DFT results

When KNaMg2Si4O10F2 (C2/m) is calculated with HSE06, the calculated smallest direct gap is 7.265 eV. We ran PET-MAD-S 1.6 (machine-learned potential) on monoclinic Hg₃PClI₂ (Pm) and found that its volume is 32.3 Å³/atom.